Computed values

diffusion Monte Carlo on cohesion (with LDA's fixed nodes, against r2SCAN) run on alpha-Li2O finished: change in cohesive energy on going from DFT to diffusion QMC = 0.05 eV/atom
diffusion Monte Carlo on cohesion (with LDA's fixed nodes, against r2SCAN) run on LiBe2AlP2Se [P63] finished: change in cohesive energy on going from DFT to diffusion QMC = -0.12 eV/atom
diffusion Monte Carlo on cohesion (with LDA's fixed nodes, against r2SCAN+rVV10) run on BC2Sr [Pnma] finished: change in cohesive energy on going from DFT to diffusion QMC = -0.21 eV/atom
diffusion Monte Carlo on cohesion (with LDA's fixed nodes, against r2SCAN) run on Al(AsF6)F2 [P-1] finished: change in cohesive energy on going from DFT to diffusion QMC = 0.02 eV/atom
diffusion Monte Carlo on cohesion (with LDA's fixed nodes, against r2SCAN) run on chalcopyrite BeN2Si finished: change in cohesive energy on going from DFT to diffusion QMC = -0.06 eV/atom
diffusion Monte Carlo on cohesion (with LDA's fixed nodes, against r2SCAN+rVV10) run on BeF4Li2 [Fd-3m] finished: change in cohesive energy on going from DFT to diffusion QMC = -0.10 eV/atom
diffusion Monte Carlo on cohesion (with LDA's fixed nodes, against r2SCAN) run on Mg6O8Si [Fm-3m] finished: change in cohesive energy on going from DFT to diffusion QMC = -0.09 eV/atom
diffusion Monte Carlo on cohesion (with LDA's fixed nodes, against r2SCAN+rVV10) run on KMgP [P4/nmm] finished: change in cohesive energy on going from DFT to diffusion QMC = -0.16 eV/atom
diffusion Monte Carlo on cohesion (with LDA's fixed nodes, against r2SCAN+rVV10) run on tetragonal BaC2 finished: change in cohesive energy on going from DFT to diffusion QMC = -0.11 eV/atom
diffusion Monte Carlo on cohesion (with LDA's fixed nodes, against r2SCAN) run on NiAs-type MgS [P63/mmc] finished: change in cohesive energy on going from DFT to diffusion QMC = -0.08 eV/atom
diffusion Monte Carlo on cohesion (with LDA's fixed nodes, against r2SCAN) run on SiI2 [R-3] finished: change in cohesive energy on going from DFT to diffusion QMC = 0.04 eV/atom
diffusion Monte Carlo on cohesion (with LDA's fixed nodes, against r2SCAN+rVV10) run on chalcopyrite BeSiAs2 [I-42d] finished: change in cohesive energy on going from DFT to diffusion QMC = -0.22 eV/atom
diffusion Monte Carlo on cohesion (with LDA's fixed nodes, against r2SCAN+rVV10) run on mazorite (Ba3O8P2) finished: change in cohesive energy on going from DFT to diffusion QMC = -0.16 eV/atom
diffusion Monte Carlo on cohesion (with LDA's fixed nodes, against r2SCAN) run on dry ice (CO2) finished: change in cohesive energy on going from DFT to diffusion QMC = -0.06 eV/atom
diffusion Monte Carlo on cohesion (with LDA's fixed nodes, against r2SCAN+rVV10) run on rutile-type O2Zr finished: change in cohesive energy on going from DFT to diffusion QMC = -0.02 eV/atom
diffusion Monte Carlo on cohesion (with LDA's fixed nodes, against r2SCAN) run on Be4CCaN2 [P-3m1] finished: change in cohesive energy on going from DFT to diffusion QMC = -0.26 eV/atom